Computed values

monoclinic Al6As5Sb (space group Pm), V_Al^0 center (site 2 of 6), 24 atoms per supercell / DFT (PBEsol) / theoretical highest occupied to lowest unoccupied eigenvalue gap 0.000 eV
Cs5Nb2S4Br9 (space group Immm), neutral Nb interstitial, 40-atom cell / DFT (PBEsol) / theoretical highest occupied to lowest unoccupied eigenvalue gap 0.277 eV
orthorhombic cobalt phosphosulfide (space group Pmn21), V_P^0 center, 24 atoms per supercell / DFT (PBEsol) / theoretical highest occupied to lowest unoccupied eigenvalue gap 0.000 eV
tetragonal Rb2MnF5 (space group P4/mmm), Ni_Mn center, 1 out of 4 / HSE06 hybrid DFT / theoretical highest occupied to lowest unoccupied eigenvalue gap 0.300 eV / total magnetic moment per cell 3 μB / largest atomic spin magnetic moment 3.758 μB
rhombohedral Y2CS (space group R-3m), C_S^0 center, 28 atoms per supercell / optB88-vdW / theoretical highest occupied to lowest unoccupied eigenvalue gap 0.000 eV
cubic Mn2CoAl (space group F-43m), Li_Mn center (next to 4 Co and 4 Mn), 1 out of 16 / HSE06 hybrid DFT / theoretical highest occupied to lowest unoccupied eigenvalue gap 0.000 eV / total magnetic moment per cell 64 μB / largest atomic spin magnetic moment 3.782 μB
trigonal In3Al3NP5 (space group P3m1), Si_Al center (site 1 of 3), 1 out of 9 / DFT (PBEsol) / theoretical highest occupied to lowest unoccupied eigenvalue gap 0.000 eV
In5Ga2N7 (space group I-4m2) / optB88-vdW / theoretical highest occupied to lowest unoccupied eigenvalue gap 0.000 eV
monoclinic VP2O7 (space group P21), Nb_V center, 1 out of 4 / HSEsol / theoretical highest occupied to lowest unoccupied eigenvalue gap 1.512 eV / total magnetic moment per cell 4 μB / largest atomic spin magnetic moment 1.641 μB
orthorhombic SrMgGe (space group Pnma), P_Ge center, 1 out of 8 / r2SCAN meta-GGA (remark: doubtful: the moment doesn't fit the electron count, so bands are partly filled on this k-mesh) / theoretical highest occupied to lowest unoccupied eigenvalue gap 0.000 eV
α-K3NiO2, H_i^0 center, 24 atoms per supercell / sX-LDA / theoretical highest occupied to lowest unoccupied eigenvalue gap 1.297 eV / total magnetic moment per cell 5 μB / largest atomic spin magnetic moment 1.684 μB
Ga6NP2As3 (space group C2), neutral Ga-on-As antisite (site 1 of 3), 36-atom cell / GAM / theoretical highest occupied to lowest unoccupied eigenvalue gap 0.000 eV
monoclinic PbSnSSe (space group P21/m), Te_Se center, 1 out of 8 / AM05 / theoretical highest occupied to lowest unoccupied eigenvalue gap 0.049 eV
stannite Cu2HgGeS4, Si_Cu center, doped with 10% silicon / HSE06 hybrid DFT / theoretical highest occupied to lowest unoccupied eigenvalue gap 0.000 eV
double perovskite Sr2CoTeO6, Fe_Co center, 1 out of 4 / HISS / theoretical highest occupied to lowest unoccupied eigenvalue gap 2.802 eV / total magnetic moment per cell 13 μB / largest atomic spin magnetic moment 3.585 μB
trigonal CaMn2Bi2 (space group P-3m1), Ga_Mn center, 1 out of 12 / DFT-LDA / theoretical highest occupied to lowest unoccupied eigenvalue gap 0.000 eV